Computed values

Crystal; Symmetry; Case; Theory; Remark; Result; experiment
monoclinic Zr3VN; #12; -; r2SCAN meta-GGA; -; "density ρ 6.324 g/cm³; average nearest-neighbor distance 2.136 Å; lattice constant a 7.046 Å; lattice constant b 9.998 Å; unit-cell parameter c 6.096 Å; angle between the a and c axes of the conventional cell 124.1 degrees"; -
BGe5N8; P1; close pair; GGA-PBEsol; doubtful: the moment doesn't fit the electron count, so bands are partly filled on this k-mesh; "net spin magnetic moment per cell 1.5 μ_B; maximum site-projected spin moment 0.315 μ_B"; -
tetragonal CsCl2; #139; -; HSE06 hybrid DFT; -; ΔHf -1.43 eV per atom; -
V3Ru; Cmcm; (001) surface, 10.4 Å film; HSE03; doubtful: it includes the strain energy of another functional's geometry; surface energy 3.17 J/m2; -
Mo2Ir3Rh3; P-6m2; neutral Mo-on-Ir antisite, 24-atom cell, from the pure elements; BEEF-vdW; doubtful: it includes the strain energy of another functional's geometry; formation enthalpy 0.25 eV; -
tetragonal TaMnPt2; #123; Nb dopant on a Ta site, 1 in 8; TM; doubtful: the average over energy may be far from the value at the Fermi level itself, and can even change the other way; "electronic density of states near the Fermi level (within about 0.4 eV) 0.435 states/eV per atom; spin polarization around the Fermi energy -52.08 %"; -
tetragonal Ca2RhIn8; #123; neutral antisite Rh on the In sublattice (site 3 of 3), 33-atom cell, from the pure elements; r2SCAN+SOC; doubtful: it includes the strain energy of another functional's geometry; formation enthalpy 0.74 eV; -
Ti3Al; P63/mmc; Cd substituting for Ti, 1 in 18; r2SCAN meta-GGA; -; "lattice constant a 5.775 Å; unit-cell parameter c 4.643 Å; average bond length at the dopant site (12 nearest neighbors) 2.903 Å; volume change per atom 0.859 %"; -
trigonal Cr3TeSe8; #164; -; rev-vdW-DF2; -; "elastic modulus C13 28.45 GPa; elastic modulus C33 52.25 GPa; elastic modulus C44 13.35 GPa; maximum site-projected spin moment 2.593 μ_B; νH 0.308"; -
monoclinic MnFe2PtNi2; #6; Li dopant on a Ni site (next to 6 Fe, 2 Mn, 3 Ni and 1 Pt), 8.33% Li; r2SCAN meta-GGA; -; "electronic density of states near the Fermi level (within about 0.4 eV) 0.568 states/eV per atom; spin polarization around the Fermi energy -50.69 %; net spin magnetic moment per cell 68.85 μ_B; maximum site-projected spin moment 3.813 μ_B"; -
rhombohedral Sr3V2O8; #166; Mg dopant on a vanadium site, 1 in 4; HSE06 hybrid DFT; -; "calculated max. energy gap near EF 1.683 eV; net spin magnetic moment per cell 3 μ_B; maximum site-projected spin moment 0.654 μ_B"; undoped Sr3V2O8 (rhombohedral, R-3m): optical gap 3.85 eV (fundamental absorption boundary, optical absorption)
orthorhombic NbNiSi; #62; -; HSE06 hybrid DFT; -; electronic density of states near the Fermi level (within about 0.4 eV) 0.402 states/eV per atom; -
La6Ag6BiSb5; Cmc21; far pair; r2SCAN+rVV10; -; calculated occupied-unoccupied gap 0.000 eV; -
monoclinic HfNi2Te3; #12; -; GGA-PBEsol; -; electronic density of states near the Fermi level (within about 0.4 eV) 0.774 states/eV per atom; -
trigonal Hf2SeTe3; #164; neutral native Hf interstitial, 36-atom cell, from the pure elements; SevenNet-0+D3(BJ) (machine-learned potential); -; formation enthalpy -0.81 eV; -
hexagonal Mg3Y3IrPt2; #189; (10-10) slab, 18.9 Å film; MACE-MPA-0 (machine-learned potential); -; surface energy 1.05 J/m2; -
rhombohedral RhMn3Te8; #166; 2D sheet, 1 layer; DFT-LDA; doubtful; spin polarization around the Fermi energy -32.87 %; -
Mg3Sn5O8; Cmm2; -; HLE17; -; electron effective mass 0.86 m_0; -
tetragonal AgCuZn2; #119; neutral antisite Ag on the Zn sublattice (site 1 of 2), 36-atom cell; r2SCAN+SOC; -; electronic density of states near the Fermi level (within about 0.4 eV) 0.232 states/eV per atom; -
MgRuRhSi; F-43m; Ge substituting for Si, 1 in 8; r2SCAN+SOC; -; energy of substitution 0.76 eV; -
monoclinic YNbO4; #13; (0 1 0) slab, 5.4 Å film; GGA-PBEsol; -; surface energy 1.43 J/m2; -
monoclinic Sc2Zr3Ni2; #12; (0 0 1) slab, 15.0 Å film; r2SCAN meta-GGA; -; electronic density of states near the Fermi level (within about 0.2 eV) 0.926 states/eV per atom; -
monoclinic V5Ru2; #12; (1 0 0) slab, 9.3 Å film; r2SCAN+SOC; doubtful: it includes the strain energy of another functional's geometry; surface energy 3.37 J/m2; -
orthorhombic Y3Si; #62; (0 1 0) slab, 4.5 Å film; HSE12s; doubtful: it includes the strain energy of another functional's geometry; surface energy 1.19 J/m2; -